Task: estimate the PET-MAD-S 1.6 (machine-learned potential) result for AlNb₂W₃ in P2/m, no. 10.
Answer: highest zone-centre vibration of the computed cell 328.5 cm⁻¹

Task: estimate the optB88-vdW result for Mg₆SO₃Se₂ in P1, no. 1.
Answer: calculated smallest direct gap 1.853 eV

Task: estimate the r²SCAN+rVV10 result for HfZrS₃Te in P3m1, no. 156 (remark: without LO-TO splitting).
Answer: highest zone-center phonon 325 cm⁻¹

Q: What does PBEsol on HSE06 bands+SOC give for B₃NP₂ in Imm2, no. 44 (uniaxial strain ∥ [010]: -3%)?
A: The electron mobility at 300 K (mean over directions) is 610.0 cm²/(V s), the electron mobility at 300 K (along the stress) is 926.5 cm²/(V s), the electron mobility at 300 K (across the stress, on average) is 451.8 cm²/(V s) and the hole mobility at 300 K (along the stress) is 90.27 cm²/(V s).